compound	symmetry	theory	effective mass of conduction electrons within the a–b plane [mₑ]	effective electron mass in the c direction [mₑ]
CmMnAsO	P4/nmm	r²SCAN	2.3	20